Computed values

According to DD-r2SCAN, S replacing O in m-HfO₂ (3-fold Hf-coordinated O site, mean distance 2.08 Å, total magnetic moment 0 μB for q = +4 and 1 μB for q = +3, metastable configuration for q = +3) (remark: it has rearranged away from the named sites; the same atoms are lower as another defect; a lower electronic state was found; one charge is never the lowest (negative U); such values missed their lab check) has an emission width at 0 K (electron capture at charge +4) of 0.48 eV.

According to HSE06, Ga at a substitutional site paired with C at an interstitial site in Si-I (N↑ − N↓ equivalent to 1 μB at q = 0 and 0 μB at q = -1, higher-lying local minimum at q = -1) (remark: such values missed their lab check) has an emission width at 0 K (hole capture at charge -1) of 0.12 eV.

According to r2SCAN, Ge replacing Si paired with a N vacancy defect in β-Si₃N₄ (P6₃/m, No. 176) (3-fold Si-coordinated N site, mean distance 1.74 Å, total magnetic moment 0 μB for q = -1 and 1 μB for q = -2, metastable configuration for q = -1) (remark: such values missed their lab check) has an emission width at 0 K (hole capture at charge -2) of 0.57 eV.

According to HSE06, Os replacing Si in 4H-SiC (Si_k site, net magnetic moment 2 μB when the charge is +2 and 1 μB when it is +1) (remark: such values missed their lab check) has an emission width at 0 K (electron capture at charge +2) of 0.35 eV.

According to HISS, interstitial Au in alpha-quartz SiO2 (P3221) (net spin 1 μB at charge 0 and 0 μB at charge -1, in a metastable form at charge -1) (remark: one charge is never the lowest (negative U); such values missed their lab check) has an emission width at 0 K (electron capture at charge 0) of 0.65 eV and an emission width at 0 K (hole capture at charge -1) of 0.61 eV.

At the r2SCAN level, As replacing N paired with a Ga vacancy defect in wurtzite GaN (net spin moment: 1 μB for charge -2, 0 μB for charge -3) (remark: one charge would lose its carrier to a band; such values missed their lab check) shows an emission width at 0 K (hole capture at charge -3) of 0.34 eV.